First-principles data

Within DFT-LDA, cubic Sc-Os compound ScOs2 (space group Fd-3m, cubic) is found to have a Poisson's ratio from the Hill-averaged bulk and shear moduli of 0.407.
Within r2SCAN meta-GGA, quadruple perovskite SrCu3Sn4O12 is found to have a Poisson's ratio from the Hill-averaged bulk and shear moduli of 0.288, a polycrystalline longitudinal elastic wave velocity v_l of 6.909 km s⁻¹, a shear sound speed (polycrystalline) of 3.767 km s⁻¹ and a Debye temperature from elastic wave velocities of 555.0 K.
cubic scandium thallium oxide Sc3TlO (space group Pm-3m, cubic) was studied in r2SCAN meta-GGA, where its Poisson's ratio from the Hill-averaged bulk and shear moduli equals 0.240, its polycrystalline longitudinal elastic wave velocity v_l equals 5.423 km s⁻¹, its shear sound speed (polycrystalline) equals 3.171 km s⁻¹ and its Debye temperature from elastic wave velocities equals 402.9 K.
Within DFT (PBEsol), cubic barium gallium tantalum oxide Ba2GaTaO6 (space group Fm-3m, cubic) is found to have a Poisson's ratio from the Hill-averaged bulk and shear moduli of 0.273, a polycrystalline longitudinal elastic wave velocity v_l of 6.036 km s⁻¹, a shear sound speed (polycrystalline) of 3.373 km s⁻¹ and a Debye temperature from elastic wave velocities of 475.9 K.